[hybrid DFT (HSE06)] MnIr8As23 (space group Pm): calculated band gap = 0.21 eV
[the study of a defect (r2SCAN, against HSE06's band edges, with one trapped carrier's self-interaction removed)] Pb4TiO6 (space group Cc), Tl on Pb's site: defect formation energy at mid-gap under the most favorable growth conditions = 0.00 eV
[DFT (r2SCAN)] cubic La4Zn2O (space group Fd-3m): total magnetic moment per atom = 0.00 μ_B/atom
[DFT (r2SCAN)] hexagonal Ho3GeSi4 (space group P-62c), neutral Va_Si center (remark: 4f moments left out): ΔM_tot per vacancy = 0.00 μB
[BEEF-vdW, on RPBE's structures] monoclinic Sr4Nb5O15 (space group C2/m), (111)-oriented surface: ΔE_CO* (BEEF-vdW) = -1.04 eV
[hybrid DFT (HSE06)] monoclinic SrAlSiN3 (space group P21): calculated minimum vertical gap between the valence and conduction bands = 4.75 eV
[r2SCAN+rVV10] tetragonal Cu2HgSiSe4 (space group I-42m): total magnetic moment per atom = 0.00 μ_B/atom
[DFT (r2SCAN)] MgHf3N (space group Cmcm), interstitial Be: binding energy for single-Be insertion = -1.55 eV, relaxation volume of one Be interstitial = 11.4 Å³, change in total magnetic moment of the cell on adding one Be atom = 0.00 μB
[DFT (r2SCAN)] orthorhombic La2TlN (space group Cmcm), (151)-oriented surface: E_surf = 0.82 J m-2
[HSE06 with spin-orbit coupling] orthorhombic Ba5Tl2I2 (space group Cmce): calculated band gap = 0.10 eV
[DFT (r2SCAN)] monoclinic CdZn2Se3 (space group Cc), temperature: 300, carriers: electrons, doping: 19: ratio of the maximum n-type power factor along the best axis to the worst-axis power factor at the same carrier concentration (AMSET, 300 K) = 1.0, maximum n-type thermoelectric figure of merit at room temperature for an assumed κ_L = 0.14, deformation potential Ξ of the conduction band = 5.5 eV, electronic contribution to the dielectric constant as entered in AMSET = 6.5
[DFT (r2SCAN)] rhombohedral TaCo (space group R-3m): shear elastic modulus = 101 GPa, Young's modulus = 259 GPa
[r2SCAN+rVV10] P2S3 (space group P21/c): shear elastic modulus = 13 GPa, Young's modulus = 31 GPa
[r2SCAN+rVV10] hexagonal Sc2CBi (space group P63/mmc): shear elastic modulus = 57 GPa, Young's modulus = 144 GPa
[revTPSS] orthorhombic BaPtSi2 (space group Pmmn): ρ = 7.30 g/cm3, electronic density of states at the Fermi level N(E_F) = 0.37 per eV per atom
[r2SCAN+rVV10] tetragonal SrNi4As2 (space group P42/mnm): E_f = -0.45 eV atom⁻¹
[r2SCAN+U with 0 eV on W] wolframite nickel tungstate, element: O, u: W 0: formation energy of a surface O vacancy = 5.15 eV
[r2SCAN+U] rhombohedral BaTa2V2O11 (space group R-3m): ρ = 5.13 g/cm3, signed distance to the hull of all other phases (positive above) = -20 meV per atom
[DFT (r2SCAN)] orthorhombic Hf3InN (space group Cmcm), (023)-oriented surface: E_surf = 1.93 J m-2
[hybrid DFT (HSE06)] monoclinic Sn3SbSe6 (space group P21/m): calculated band gap = 0.00 eV
[DFT (r2SCAN)] orthorhombic SrPtGa (space group Pnma): average volume per atom = 21.9 Å³ per atom
[DFT (r2SCAN)] tetragonal Pd6PbBi (space group P4/mmm): total magnetic moment per atom = 0.00 μ_B/atom
[DFT (r2SCAN)] orthorhombic Zr3CSb (space group Cmcm): ρ = 7.20 g/cm3, atomization energy per atom = 6.35 eV atom⁻¹, electronic density of states at the Fermi level N(E_F) = 0.453 per eV per atom
[r2SCAN+rVV10] orthorhombic Cu3GaTe4 (space group Pmn21): average volume per atom = 25.6 Å³ per atom
[DFT (r2SCAN)] Pd4Cu5Ge (space group P-1): r²SCAN adsorption energy of H = -0.50 eV, r²SCAN adsorption energy of S = -1.652 eV, r2SCAN-calculated ΔΔE_ads(H − S) = 1.15 eV
[r2SCANh] monoclinic Ba15SrCu16O24 (space group Cm): E_f = -1.86 eV atom⁻¹
[r2SCAN+rVV10] orthorhombic MnV2O5 (space group Cmcm): ρ = 3.82 g/cm3, signed distance to the hull of all other phases (positive above) = 51 meV per atom, atomization energy per atom = 5.95 eV atom⁻¹
[DFT (r2SCAN)] rhombohedral Sc4C2Se (space group R-3m): surface energy for the energetically favored orientation and termination = 1.00 J m-2, work function Φ for the most stable facet and termination = 3.77 eV
[r2SCAN+rVV10] monoclinic Cd4GeSe6 (space group Cc): ρ = 5.69 g/cm3, signed distance to the hull of all other phases (positive above) = 1 meV per atom, atomization energy per atom = 2.94 eV atom⁻¹ [experiment: density 5.75 g/cm³ (monoclinic, calculated from X-ray cell)]
[DFT (r2SCAN)] Sr3OTe2 (space group Pnma): average volume per atom = 31.6 Å³ per atom
[optB86b-vdW] trigonal La4Te2I3 (space group P-3m1): interlayer slip barrier per unit area = 1.42 meV/Å^2, sliding energy barrier (higher value if there are two interlayer gaps) = 1.42 meV/Å^2
[DFT (r2SCAN)] tetragonal Hf2NbSi2 (space group P4/mbm): weighted surface energy of the Wulff shape = 2.34 J m-2, flatness of the crystal's equilibrium form = 1.02, degree of elongation of the equilibrium particle shape = 1, Wulff shape sphericity Ψ = 0.96, energy of formation of a 5 nm nanocrystal = -0.548 eV atom⁻¹